Task: estimate the RPBE ΔSCF on r2SCAN+rVV10 geometries result for a C atom (in CH3; bonded to 3 H, and to 3 Ru of the surface) of reacted SiMe3(OEt) (split into C4H11OSi (on Ru) and CH3 (on Ru)) on bare Ru(0001) (coverage 0.99 per nm²) (remark: not checked against measurements; other products may be lower).
Answer: core-level C 1s binding-energy shift (relative to C bonded to 3 H and Si in gaseous SiMe3(OEt), after adding the adsorbate-free surface's work function) -0.68 eV

Q: What does transition-state theory with Eckart tunneling on ωB97M-V//ωB97X-D3(BJ) give for the gas-phase silylation Ru(EtCp)(dmpd) + SiH4 → Ru(SiH3)(dmpd) + EtCpH (EtCpH: 1-ethylcyclopentadiene, dmpd: 2,4-dimethylpentadienyl) (remark: not checked against measurements; in ωB97M-V at 300 °C it's limited by the products' separation, so only an upper bound; part of the path wasn't followed, so the barrier may be higher)?
A: The log10 k at 100 °C (high-pressure limit, k in cm³ molecule⁻¹ s⁻¹) is -43.8, the log10 k at 200 °C (high-pressure limit, k in cm³ molecule⁻¹ s⁻¹) is -35.7, the log10 k at 300 °C (high-pressure limit, k in cm³ molecule⁻¹ s⁻¹) is -30.5 and the log10 k at 400 °C (high-pressure limit, k in cm³ molecule⁻¹ s⁻¹) is -26.8.

Q: What does HSE06 on r2SCAN geometries give for an H atom (neighbours Ga at 1.58 Å (which has 3 O); nearest O at 2.71 and 2.82 Å) at an O vacancy holding two H (charge +1; as one H on metal and a hydroxyl; the missing O was bonded to 2 In and 1 Ga; nearest metals Ga at 1.9 Å, In at 2.4 Å, In at 2.5 Å, Zn at 3.2 Å and Zn at 3.7 Å) in amorphous multicomponent oxide with In, Ga and Zn cations in a mole ratio of 5:1:6 (remark: not checked against measurements; a learned potential made the glass; this form is never the stable one in HSE06)?
A: The one-third of the trace of the ¹H hyperfine tensor is 31.5 MHz, the ¹H A-tensor principal value (smallest by absolute value) is 25.8 MHz, the ¹H hyperfine coupling tensor principal component (intermediate in magnitude) is 26.9 MHz and the principal value of A(¹H) with the largest magnitude is 41.8 MHz.

Task: estimate the ωB97X-D3(BJ) result for gaseous YCl2 (name: yttrium dichloride).
Answer: harmonic vibrational frequency of mode 1 of 3 (ascending order) 60 1/cm, harmonic vibrational frequency of mode 2 of 3 (ascending order) 358 1/cm and harmonic vibrational frequency of mode 3 of 3 (ascending order) 391 1/cm

Q: What does RPBE+D4 give for Cu self-diffusion along the coincidence interface of Cu(111) with two sheets of 2H-MoS2 (commensurate 19:12 interface supercell, rotated 6.6°, MoS$_2$ strained -0.2%/-0.2%) (remark: the same calculation in r2SCAN missed its lab check; an idealized interface)?
A: The diffusion barrier of the Cu vacancy along [-101] is 0.80 eV, the diffusion barrier of the Cu vacancy along [1-21] is 0.80 eV, the E$_m$(Cu_i) along [-101], self-interstitial is 0.93 eV and the E$_m$(Cu_i) along [1-21], self-interstitial is 0.93 eV.

Q: What does RPBE give for an undercoordinated Si atom with three Si neighbours near the interface of a HfO$_2$/SiO$_2$ stack on Si(001) (0.6 Å into the Si from interface 4, the lower (001) face of Si against SiO2, total charge 0, reaction: Si• + H2 → Si-H + H) (remark: one path at one site in one model; the released atom ends up bonded, not free; an end point may not be fully relaxed; the same calculation in HSE06 missed its lab check)?
A: The initial-state energy relative to the isolated neutral dangling bond and gas-phase H$_2$ is 0.60 eV and the reaction energy for infinitely separated reactants and products is 1.50 eV.

Q: What does DFT-r2SCAN give for an O atom (neighbours Ga at 1.85 Å (which has 4 O), In at 2.09 Å (4 O), In at 2.11 Å (3 O); 3.23 Å from the defect) at an O vacancy holding one H (charge -1; as H on metal; the missing O was bonded to 3 In; nearest metals In at 2.1 Å, In at 2.1 Å, In at 3.1 Å, In at 3.6 Å and Ga at 3.7 Å) in amorphous multicomponent oxide with In, Ga and Zn cations in a mole ratio of 10:1:1 (remark: not checked against measurements; a learned potential made the glass; it may ionize in a larger cell; metals trap two of the electrons, and in HSE06 such forms are almost never as stable as charge +1; includes a lasting rearrangement of the glass; without the cell's charged background, about 0.2 eV higher per unit of positive charge; with the core hole its sign may differ)?
A: The initial-state O 1s core-level shift (CLS) from the mean O binding energy in the defect-free film is 0.34 eV and the initial-state contribution to the O 1s binding energy shift, referenced to the same atom with no defect present is -0.51 eV.

Q: What does DFT-r2SCAN give for one additional Cl atom incorporated in an amorphous Ta$_2$N matrix (in one cell, at the highest saddle of the easiest endless path, with nearby atoms Ta 2.34, Ta 2.38, Ta 2.46, Ta 2.48, Ta 2.57, N 2.68, Ta 2.77, Ta 2.89 Å away) (remark: a learned potential made the glass)?
A: The Cl Bader charge is -1.05 e, the estimated partial volume per Cl atom is 17.2 Å3 and the maximum host-atom displacement d$_{max}$ (found for tantalum) is 0.71 Å.

Task: estimate the transition-state theory on r2SCAN+rVV10 result for the reaction O-H* + Ru(EtCp)2 → O-Ru(EtCp)* + EtCpH (Ru(EtCp)2 = bis(ethylcyclopentadienyl)ruthenium) at a full inhibitor layer of butylphosphonic acid (bound by BuPO3H2 + OH* → PC4H10O3* + H2O; 4.5 per nm²) on monoclinic ZrO$_2$(-111), hydroxylated (4.5 bridging OH per nm²) (lateral cell area 1.33 nm², under 10 Pa of gas) (remark: not checked against measurements; from a constrained structure, not a true saddle; the reference layer relaxed to a lower form; with estimated vibrations).
Answer: log10 of the pre-exponential factor for the reaction from the adsorbed state in s⁻¹ at 250 °C 12.5 and log k (base 10, k in s⁻¹) for the surface reaction from the adsorbed state at 250 °C -82.9

Q: What does DFT-r2SCAN give for a silicon substitutional on hafnium in monoclinic HfO$_2$ in No. 14 (charge state 0) (remark: such values missed their lab check)?
A: The O 1s initial-state CLS (binding-energy scale, perfect-crystal reference) of one atom at a distance of 1.6 Å from the defect centre is 0.59 eV, the initial-state O 1s BE shift vs. pristine bulk (one atom at 1.7 Å from the defect center, lower-valued of 2 distinct environments there) is 0.24 eV, the oxygen 1s initial-state chemical shift in binding energy, referenced to the perfect lattice and averaged over the 2 atoms in the higher-valued of 2 distinct sets lying 1.7 Å from the centre of the defect is 0.57 eV, the O 1s initial-state CLS (binding-energy scale, perfect-crystal reference) of one atom at a distance of 2.7 Å from the defect centre is -0.52 eV, the O 1s initial-state CLS (binding-energy scale, perfect-crystal reference) of one atom at a distance of 2.8 Å from the defect centre is -0.70 eV and the O 1s initial-state CLS (binding-energy scale, perfect-crystal reference) of one atom at a distance of 2.9 Å from the defect centre is -0.70 eV.

Q: What does optB88-vdW//rev-vdW-DF2 give for the dissociative step AlCl → Al + Cl with all species adsorbed on Al/Ni-terminated NiAl(110) (remark: this method puts whole depositions too far uphill)?
A: The reaction energy with each species adsorbed separately is 1.10 eV.

Task: estimate the RPBE on r2SCAN+rVV10 geometries result for 1T-TiS$_2$ monolayer, free-standing, with one top-side S point vacancy and one Sb atom (remark: the same calculation in r2SCAN+rVV10 missed its lab check).
Answer: maximum binding energy over all sites, relative to the free atom (positive = bound) 1.67 eV, transition-state energy for penetration relative to the free atom 1.18 eV, relative energy of the deepest site (zero: adatom on pristine sheet) -0.48 eV and saddle-point energy for permeation through the sheet, relative to an adatom on the pristine sheet 2.37 eV